Within RPBE//r2SCAN+rVV10, the etch step (*O)3TiF + HF(g) + H2O(g) → (*O)2TiF2···*OH + H2O(g) (HF adding across the Ti-O back bond, with H2O as the proton's relay; Ti in place of the reacting Si atom) on single-silanol-terminated (101) surface of α-cristobalite SiO2 with a hydroxyl density of 4.9 nm⁻² (in-plane cell area of 1.63 nm²) (remark: r2SCAN+rVV10 missed its lab check on barriers) is found to have a barrier height relative to the separated reactants of -0.45 eV and a reverse activation barrier with respect to the adsorbed final state of 0.11 eV.